First-principles data

We ran DFT (r2SCAN) on tetragonal Pt6Si2As in I4/mmm, tetragonal and found that its net magnetization is 0.00 μB/atom.